MgAl2Ti3O10 in Amm2 by HSE06, of the electrons alone, at long wavelengths => refractive index 1.984, double refraction 0.077
Hf₃Ti₇O₂₀ in P2/c, monoclinic by HSE06, of the electrons alone, at long wavelengths => refractive index 2.301, double refraction 0.145
Ac2CuSbTe5 in Pnma by r2SCAN, of the electrons alone, at long wavelengths => refractive index 3.846, double refraction 0.310
Gd₂W₃O₁₂ in P2₁3, cubic by HSE06, on the structure from r2SCAN, of the electrons alone, at long wavelengths => refractive index 1.581, double refraction 0.000
LaAlN₂ in P2₁/c, monoclinic by HSEsol, of the electrons alone, at long wavelengths => refractive index 2.419, double refraction 0.034
CsLuGeO₄ in Pna2₁, orthorhombic by r2SCANh, of the electrons alone, at long wavelengths => refractive index 1.628, double refraction 0.014
Sr₄CrTiV₂O₁₂ in Cmmm, orthorhombic by HSE06, on the structure from r2SCAN+U, of the electrons alone, at long wavelengths => refractive index 2.420, double refraction 0.039
Cr₂TiO₅ in C2/c, monoclinic by PBEsol+U, of the electrons alone, at long wavelengths => refractive index 2.669, double refraction 0.153
CrWO₅ in P4/n, tetragonal by HSE06, on the structure from r2SCAN+U, of the electrons alone, at long wavelengths => refractive index 2.404, double refraction 0.549
Mn₄Ti₃Ge₅O₂₀ in P1̄, triclinic by HSE06, on the structure from r2SCAN+U, of the electrons alone, at long wavelengths => refractive index 1.995, double refraction 0.112
Be₁₅CrO₁₆ in P4̄m2, tetragonal by PBEsol+U, on the structure from r2SCAN+U, of the electrons alone, at long wavelengths => refractive index 1.870, double refraction 0.078
Cu₂B₂TeSe₃ in P2₁, monoclinic by HSE06, of the electrons alone, at long wavelengths => refractive index 2.832, double refraction 0.092
Cu₂AlO₃ in Pmmn, orthorhombic by HSE06, on the structure from r2SCAN+U+rVV10, of the electrons alone, at long wavelengths => refractive index 2.643, double refraction 0.510
AcZrNbO6 in P-31c by r2SCAN, of the electrons alone, at long wavelengths => refractive index 2.044, double refraction 0.187
CrVO₄ in Imma, orthorhombic by HSE06, on the structure from r2SCAN+U, of the electrons alone, at long wavelengths => refractive index 2.424, double refraction 0.455
NiNb2O6 in P42/mnm by HSE06, on the structure from r2SCAN+U, of the electrons alone, at long wavelengths => refractive index 2.342, double refraction 0.109
CdGa18P18S in R3 by r2SCANh, of the electrons alone, at long wavelengths => refractive index 2.961, double refraction 0.010
Pb₄La₄Ti₇O₂₄ in P1, triclinic by r2SCANh, of the electrons alone, at long wavelengths => refractive index 2.404, double refraction 0.103
ZrO(SeO₃) in Pnma, orthorhombic by r2SCAN, of the electrons alone, at long wavelengths => refractive index 1.938, double refraction 0.117
RbHf₆(CN₂)₂F₂₁ in C2/m, monoclinic by r2SCANh, of the electrons alone, at long wavelengths => refractive index 1.552, double refraction 0.286
BaBiO2I in Pnma by HSE06+D3, of the electrons alone, at long wavelengths => refractive index 2.139, double refraction 0.118
Ca₇Si₁₆O₃₉ in R3, rhombohedral by r2SCAN, of the electrons alone, at long wavelengths => refractive index 1.505, double refraction 0.050
Na3(CN2)(N3) in Pm-3m by r2SCAN, of the electrons alone, at long wavelengths => refractive index 1.583, double refraction 0.000
CoSnTa₂O₈ in Cmmm, orthorhombic by HSE06, on the structure from r2SCAN+U, of the electrons alone, at long wavelengths => refractive index 2.114, double refraction 0.248
Ca2CdZnTi4O12 in Pmmn by r2SCANh, of the electrons alone, at long wavelengths => refractive index 2.357, double refraction 0.075
Rb₃Ba₂W₂O₈(AsO₄) in P2₁/m, monoclinic by r2SCAN0, of the electrons alone, at long wavelengths => refractive index 1.573, double refraction 0.019
Bi₂MoO₆ in Aea2, orthorhombic by HSE06, of the electrons alone, at long wavelengths => refractive index 2.282, double refraction 0.096
Na16In4GeTe12 in I23 by HSE06, of the electrons alone, at long wavelengths => refractive index 2.415, double refraction 0.000
FeGaF₅ in C2/m, monoclinic by HSE06, on the structure from r2SCAN+U, of the electrons alone, at long wavelengths => refractive index 1.480, double refraction 0.013
Zn₁₀Si₉P₁₆Te₄ in I4̄, tetragonal by r2SCANh, of the electrons alone, at long wavelengths => refractive index 3.035, double refraction 0.000
FeMoO₃ in R3̄, rhombohedral by HSE06, on the structure from r2SCAN+U, of the electrons alone, at long wavelengths => refractive index 2.865, double refraction 0.308
HfV₂O₇ in R3̄, rhombohedral by r2SCAN+U, of the electrons alone, at long wavelengths => refractive index 1.965, double refraction 0.001